| Formula | Symmetry | Case | Method | Result | observed |
|---|---|---|---|---|---|
| BaMgAsF | P63mc | - | r2SCAN+rVV10 | density 4.37 g/cm³; energy above competing phases 55 meV/atom; cohesive energy 4.29 eV/atom | - |
| NiPd2Se | #63 | (001) slab, ISPIN = 1 | r2SCAN | surface energy 0.55 J/m2 | - |
| GeC2Br2 | #164 | - | r2SCAN+D4 | formation energy -0.31 eV/atom | - |
| MnFeSi4 | #123 | - | r2SCAN | magnetic moment 0.00 μB/atom | - |
| WRu | #51 | - | r2SCAN | volume 14.7 Å³/atom | - |
| Ti4Mn4N | R-3m | - | PBEsol | shear modulus 95 GPa; Young's modulus 247 GPa | - |
| bismuth antimonide (BiSb) | #166 | - | r2SCAN+D4 | density 7.92 g/cm³; energy above competing phases 40 meV/atom; states at Fermi level 0.15 per eV per atom | density 8.392 g/cm³ (284.15 K, specific gravity of Bi-Sb alloy) |
| Cu4Bi2O | #2 | - | r2SCAN+rVV10 | density 9.45 g/cm³; energy above competing phases 79 meV/atom; cohesive energy 3.74 eV/atom; states at Fermi level 0.26 per eV per atom | - |